Calculated properties

We ran DFT (r2SCAN) on the (0001) surface of ThZnSi2 (P-3m1) (remark: on (0001), next to Si and Zn) and found that its activation barrier E<sub>a</sub> for dissociative adsorption of H<sub>2</sub>(g) calculated with the r2SCAN functional is 0.97 eV, its H<sub>2</sub> dissociation TS energy (r2SCAN) is 0.97 eV and its r2SCAN dissociative adsorption energy of H<sub>2</sub> (adjacent fragments) is 0.66 eV.

We ran DFT (r2SCAN) on the (10-14) face of Nb<sub>2</sub>Sr<sub>7</sub>O<sub>12</sub> (R-3, No. 148) (remark: on (10−14), with the saddle 0.16 eV below the gas) and found that its activation barrier E<sub>a</sub> for dissociative adsorption of H<sub>2</sub>(g) calculated with the r2SCAN functional is 0 eV.

When the (01-12) surface of W6TeI10 (R32) is calculated with DFT (r2SCAN) (remark: on the first side of (01−12), next to Te and W), the activation barrier E<sub>a</sub> for dissociative adsorption of H<sub>2</sub>(g) calculated with the r2SCAN functional is 2.79 eV, the r2SCAN E<sub>act</sub> for H<sub>2</sub>_ads dissociation is 3.21 eV and the H<sub>2</sub> dissociation TS energy (r2SCAN) is 2.79 eV.

We ran DFT (r2SCAN) on the (100) face of Bi<sub>2</sub>Na<sub>6</sub>O (C2/m, No. 12) (remark: on (100), next to Na and O) and found that its activation barrier E<sub>a</sub> for dissociative adsorption of H<sub>2</sub>(g) calculated with the r2SCAN functional is 0.24 eV, its H<sub>2</sub> dissociation TS energy (r2SCAN) is 0.24 eV and its r2SCAN dissociative adsorption energy of H<sub>2</sub> (adjacent fragments) is -0.35 eV.

When the (102) surface of chalcopyrite TlCuS2 (I-42d) is calculated with DFT (r2SCAN) (remark: on (102), next to S and Tl), the activation barrier E<sub>a</sub> for dissociative adsorption of H<sub>2</sub>(g) calculated with the r2SCAN functional is 0.59 eV, the H<sub>2</sub> dissociation TS energy (r2SCAN) is 0.59 eV and the r2SCAN dissociative adsorption energy of H<sub>2</sub> (adjacent fragments) is 0.00 eV.

When the (001) face of Al<sub>2</sub>ZrSi (Pmma, No. 51) is calculated with DFT (r2SCAN) (remark: on (001), nearest to Al), the activation barrier E<sub>a</sub> for dissociative adsorption of H<sub>2</sub>(g) calculated with the r2SCAN functional is 0.85 eV and the H<sub>2</sub> dissociation TS energy (r2SCAN) is 0.85 eV.

We ran DFT (r2SCAN) on the (001) face of Hf<sub>8</sub>Sc<sub>7</sub>Pb<sub>6</sub>N<sub>12</sub> (C2/m, No. 12) (remark: on (001), next to Pb) and found that its activation barrier E<sub>a</sub> for dissociative adsorption of H<sub>2</sub>(g) calculated with the r2SCAN functional is 1.72 eV, its H<sub>2</sub> dissociation TS energy (r2SCAN) is 1.72 eV and its r2SCAN dissociative adsorption energy of H<sub>2</sub> (adjacent fragments) is 1.43 eV.

When the (010) face of Au<sub>4</sub>Pd<sub>2</sub>ZrHf (P2/c, No. 13) is calculated with DFT (r2SCAN) (remark: on (010), nearest to Zr), the activation barrier E<sub>a</sub> for dissociative adsorption of H<sub>2</sub>(g) calculated with the r2SCAN functional is 0.08 eV, the r2SCAN E<sub>act</sub> for H<sub>2</sub>_ads dissociation is 0.41 eV and the H<sub>2</sub> dissociation TS energy (r2SCAN) is 0.08 eV.

We ran the study of a molecule's splitting in DFT (r2SCAN, on a path from the gas that only a learned potential relaxed) on the (211) face of Os<sub>3</sub>Ge<sub>3</sub>As<sub>4</sub> (Im-3m, No. 229) (remark: on (211)) and found that its activation barrier E<sub>a</sub> for dissociative adsorption of H<sub>2</sub>(g) calculated with the r2SCAN functional is 0 eV.

When the (001) face of ScSi (scandium monosilicide) (I4<sub>1</sub>/amd, No. 141) is calculated with DFT (r2SCAN) (remark: on (001), next to Sc), the activation barrier E<sub>a</sub> for dissociative adsorption of H<sub>2</sub>(g) calculated with the r2SCAN functional is 0.35 eV, the r2SCAN E<sub>act</sub> for H<sub>2</sub>_ads dissociation is 0.54 eV, the H<sub>2</sub> dissociation TS energy (r2SCAN) is 0.35 eV and the r2SCAN dissociative adsorption energy of H<sub>2</sub> (adjacent fragments) is -0.45 eV.

When the (0001) face of Nb<sub>6</sub>As<sub>2</sub>S<sub>7</sub> (P-62m, No. 189) is calculated with DFT (r2SCAN) (remark: on (0001), nearest to As and S), the activation barrier E<sub>a</sub> for dissociative adsorption of H<sub>2</sub>(g) calculated with the r2SCAN functional is 1.3 eV, the H<sub>2</sub> dissociation TS energy (r2SCAN) is 1.30 eV and the r2SCAN dissociative adsorption energy of H<sub>2</sub> (adjacent fragments) is 0.51 eV.

When the (101) surface of CuInS2 (C222) is calculated with DFT (r2SCAN) (remark: on (101), next to In and S), the activation barrier E<sub>a</sub> for dissociative adsorption of H<sub>2</sub>(g) calculated with the r2SCAN functional is 0.75 eV, the r2SCAN E<sub>act</sub> for H<sub>2</sub>_ads dissociation is 0.81 eV, the H<sub>2</sub> dissociation TS energy (r2SCAN) is 0.75 eV and the r2SCAN dissociative adsorption energy of H<sub>2</sub> (adjacent fragments) is 0.59 eV.